Simulation summary

Q: What does LDA give for InB₃N₂P₂ [Pmm2, #25]?
A: The calculated band gap is 0.00 eV.